Calculated properties

Crystal	System	Theory	Remark	Result
excess hydrogen atom in a-Ta₅₀C₂₅N₂₅	in one cell, at the highest saddle of the easiest endless path, with nearby atoms Ta 1.76, Ta 1.80, Ta 1.81, N 1.97 Å away, without zero-point energy	r2SCAN meta-GGA	not checked against measurements; the chain of hops may not join up in DFT; for H in metallic glasses such barriers are mostly above the measured ones; a learned potential made the glass	activation energy for permeation per atom relative to H₂ gas 1.09 eV; diffusivity activation energy (Ea) 1.43 eV
excess boron atom in a-Al₆₀Ti₄₀	in one cell, at the highest saddle of the easiest endless path, with nearby atoms Al 2.01, Ti 2.05, Ti 2.17, Al 2.25, Ti 2.31 Å away, without zero-point energy	PBEsol on rescaled r2SCAN geometries	not checked against measurements; a learned potential made the glass	Ea for permeation per atom, referenced to α-rhombohedral B 1.12 eV; diffusivity activation energy (Ea) 2.04 eV
excess fluorine atom in a-Ta₅₀C₂₅N₂₅	in one cell, at the highest saddle of the easiest endless path, with nearby atoms Ta 2.10, Ta 2.19, Ta 2.24, C 2.36, Ta 2.40, Ta 2.57 Å away, without zero-point energy	PBEsol on rescaled r2SCAN geometries	not checked against measurements; for H in metallic glasses such barriers are mostly above the measured ones; a learned potential made the glass	activation energy for permeation per atom relative to F₂ gas -1.23 eV
excess fluorine atom in a-Ta₅₀N₃₂O₁₈	averaged over supercells, no ZPE correction	r2SCAN meta-GGA	not checked against measurements; a cell of the glass isn't fully settled; the settled glass's own saddles weren't calculated, which makes the barrier unsure; for H in metallic glasses such barriers are mostly above the measured ones; a learned potential made the glass	activation energy for permeation per atom relative to F₂ gas -1.37 eV